DFT results

gas-phase reaction RhCp(C2Me2)(CO) → RhCp(C2Me2) + CO, C2Me2: 2-butyne
functional: a collision-limit estimate on CCSD(T)//PBE0-D3(BJ)
remark: not checked against measurements
upper-bound log10 k(p→∞) at 200 °C, with k in s⁻¹: 4.9
upper-bound log10 k(p→∞) at 300 °C, with k in s⁻¹: 7.1
upper-bound log10 k(p→∞) at 400 °C, with k in s⁻¹: 8.6

gas-phase reaction Co(CO)2(NO)(CNMe) → Co(CO)2(NO) + CNMe, CNMe: methyl isocyanide
functional: a collision-limit estimate on PBE0-D3(BJ)
remark: not checked against measurements; the functionals disagree widely
upper-bound log10 k(p→∞) at 200 °C, with k in s⁻¹: 0.6
upper-bound log10 k(p→∞) at 300 °C, with k in s⁻¹: 3.7
upper-bound log10 k(p→∞) at 400 °C, with k in s⁻¹: 5.8

gas-phase reaction NbF4(SH) → NbF4 + SH
functional: a collision-limit estimate on r²SCAN-D4//PBE0-D3(BJ)
remark: not checked against measurements
upper-bound log10 k(p→∞) at 200 °C, with k in s⁻¹: -13.8
upper-bound log10 k(p→∞) at 300 °C, with k in s⁻¹: -8.3
upper-bound log10 k(p→∞) at 400 °C, with k in s⁻¹: -4.4

gas-phase reaction ZrCl3(OiPr) → ZrCl3 + OiPr
functional: a collision-limit estimate on ωB97M(2)//PBE0-D3(BJ)
remark: not checked against measurements
upper-bound log10 k(p→∞) at 200 °C, with k in s⁻¹: -36.9
upper-bound log10 k(p→∞) at 300 °C, with k in s⁻¹: -27.2
upper-bound log10 k(p→∞) at 400 °C, with k in s⁻¹: -20.4